DFT results

crystal & space group & system & functional & result \\
\hline
aluminum nitride & - & Mg_Al–Mg_Al & r2SCAN & lowest energy found relative to the nearest pair (charge -2, 4.37 Å apart) -0.27 eV \\
wurtzite GaN & P63mc & B on Ga's site next to C on N's site & r2SCAN & lowest energy found relative to the nearest pair (charge -1, 3.23 Å apart) 0.39 eV; lowest energy found relative to the nearest pair (charge -1, 3.73 Å apart) 0.28 eV; lowest energy found relative to the nearest pair (charge -1, 3.74 Å apart) 0.24 eV; lowest energy found relative to the nearest pair (charge -1, 4.54 Å apart) 0.17 eV \\
monoclinic ZrO2 & P21/c & Ca on Zr's site next to Ta on Zr's site & r2SCAN & lowest energy found relative to the nearest pair (charge -1, 4.56 Å apart) 0.23 eV \\
monoclinic HfO2 & P21/c & Mg on Hf's site next to Zr on Hf's site & r2SCAN & lowest energy found relative to the nearest pair (charge -2, 4.54 Å apart) 0.02 eV \\
gallium arsenide & - & S_As–Be_Ga & r2SCAN & lowest energy found relative to the nearest pair (charge 0, 4.7 Å apart) 0.19 eV \\
zinc oxide & - & Li_Zn–Ag_Zn & r2SCAN & lowest energy found relative to the nearest pair (charge -2, 4.56 Å apart) -0.11 eV \\
β-silicon carbide & - & v_C–N_C & r2SCAN & lowest energy found relative to the nearest pair (charge +1, 4.36 Å apart) 0.13 eV \\
indium phosphide & - & Si_In–Mg_In & r2SCAN & lowest energy found relative to the nearest pair (charge 0, 5.91 Å apart) 0.11 eV \\
diamond cubic Si & Fd-3m & Ge on Si's site next to P on Si's site & r2SCAN & lowest energy found relative to the nearest pair (charge +1, 3.85 Å apart) -0.02 eV; lowest energy found relative to the nearest pair (charge +1, 4.52 Å apart) -0.01 eV; lowest energy found relative to the nearest pair (charge +1, 5.45 Å apart) -0.01 eV \\
monoclinic gallium(III) oxide & - & Zr_Ga–N_O & r2SCAN & lowest energy found relative to the nearest pair (charge 0, 3.64 Å apart) -0.01 eV \\
theta-aluminum oxide & No. 12 & Mg_Al–F_O & r2SCAN & lowest energy found relative to the nearest pair (charge 0, 3.41 Å apart) 0.44 eV; lowest energy found relative to the nearest pair (charge 0, 3.58 Å apart) 0.55 eV; lowest energy found relative to the nearest pair (charge 0, 4.2 Å apart) 0.55 eV \\